Simulation summary

Task: estimate the DFT (LDA) result for W substituting for Si in In2Si2O7 (C2/m) (1 in 6) (remark: doubtful: the moment doesn't fit the electron count, so bands are partly filled on this k-mesh).
Answer: net spin moment of the cell 1.441 μB and largest spin moment on one atom 0.924 μB

Q: What does PET-OMat-S+D3(BJ) (machine-learned potential) give for tetragonal SrRbCl3 (P4/mbm, #127)?
A: The volume is 34 Å³/atom.

Task: estimate the DFT (r2SCAN) result for a neutral Ga vacancy (next to 6 Mg and 3 Sc) in MgScGa (P31m) (27-atom cell).
Answer: mean outward shift of the defect site's first shell of neighbours -0.076 Å and largest shift of a host atom 0.257 Å

Task: estimate the rev-vdW-DF2 result for indium on the hafnium site in cubic Zn3Hf3N (Fd-3m, #227) (substitution level 1/12).
Answer: density of states within about 0.4 eV of the Fermi level 0.534 states/eV per atom

Q: What does PET-OMat-S (machine-learned potential) give for rhombohedral Bi3Ga4SbS8 (R-3m, #166)?
A: The shear modulus (Hill average) is 21.80 GPa, the Young's modulus (Hill average) is 57.22 GPa, the elastic constant C11 is 89.54 GPa, the elastic constant C12 is 36.28 GPa, the elastic constant C13 is 40.84 GPa and the elastic constant C33 is 55.20 GPa.

Task: estimate the PET-OMAD-S (machine-learned potential) result for monoclinic Al4B2As3Sb3 (Cm, #8).
Answer: bulk modulus 70 GPa

Q: What does DFT (r2SCAN) give for a (001)-oriented surface of monoclinic PdZr2Se6 (C2/m, #12) (film thickness 10.1 Å)?
A: The surface energy is 0.6 J/m2.

Task: estimate the r2SCAN+D3(BJ)-ATM result for rhombohedral La8As5S3 (R-3m, #166).
Answer: density of states within about 0.4 eV of the Fermi level 0.336 states/eV per atom

Task: estimate the HISS result for monoclinic Fe2Y2CSi2 (C2/m, #12).
Answer: density of states within about 0.4 eV of the Fermi level 0.264 states/eV per atom

Q: What does MGGAC give for orthorhombic PdSr3 (Cmcm, #63)?
A: The density of states within about 0.4 eV of the Fermi level is 0.733 states/eV per atom.

Q: What does GLLB-SC give for pyrite-type GeN2 (Pa-3)?
A: The calculated band gap is 3.8 eV.

Task: estimate the hybrid DFT (HSE06) result for monoclinic W5NbCN5 (Pm, #6).
Answer: calculated band gap 0.0 eV

Q: What does DFT (r2SCAN) give for Si substituting for Ge in SrLaAuGe (F-43m) (1 in 8)?
A: The lattice constant a is 7.581 Å, the mean distance from the doped site to its 8 nearest neighbours is 3.273 Å and the change in volume per atom is -0.092 %.

Task: estimate the DFT-PBEsol result for the (001) surface of InSeO3F (P-1) (19.6 Å film).
Answer: surface energy 0.3 J/m2

Task: estimate the DFT (LDA) result for neutral antisite nickel on the cobalt sublattice in trigonal W2NiCoP4 (P-3m1, #164) (32-site supercell, all Δμ = 0 relative to the elemental phases) (remark: doubtful: it includes the strain energy of another functional's geometry).
Answer: formation energy 0.3 eV

Q: What does r2SCAN+rVV10 give for Ni5PbAs (P4/mmm)?
A: The volume is 13 Å³/atom.

Q: What does r2SCAN+SOC give for rhombohedral Mo3Ta2 (R-3m, #166)?
A: The formation energy is -0.2 eV/atom.

Q: What does hybrid DFT (HSE06) give for a neutral tungsten vacancy (next to 4 Pd, 6 Pt and 2 W) in orthorhombic PdPt3W2 (Pmm2, #25) (36-site supercell, all Δμ = 0 relative to the elemental phases) (remark: doubtful: it includes the strain energy of another functional's geometry)?
A: The formation energy is 2.2 eV.

Task: estimate the DFT (LDA) result for tetragonal InZnLa6 (I4/mmm, #139) (remark: doubtful: it includes the strain energy of another functional's geometry).
Answer: formation energy -0.2 eV/atom

Task: estimate the DFT (r2SCAN) result for a (100)-oriented surface of tetragonal PdBaSi3 (I4mm, #107) (film thickness 4.4 Å).
Answer: calculated band gap 0.0 eV

Q: What does DFT (r2SCAN) give for a (11-20)-oriented surface of hexagonal NiCoRu2 (P-6m2, #187) (film thickness 3.9 Å)?
A: The calculated band gap is 0.0 eV.

Task: estimate the SG4 result for monoclinic GaIrSrBa (Cm, #8).
Answer: density of states within about 0.4 eV of the Fermi level 0.829 states/eV per atom

Task: estimate the r2SCAN+SOC result for the (010) surface of SrAgAl2Si (Imm2) (6.6 Å film).
Answer: work function 3.7 eV

Q: What does r2SCAN+SOC give for the (010) surface of TaW2Mo (Immm) (4.5 Å film)?
A: The surface energy is 3.2 J/m2.